Simulation summary

AgAl2S4 (space group No. 111) by DFT-PBEsol => volume 21.3 Å³ per atom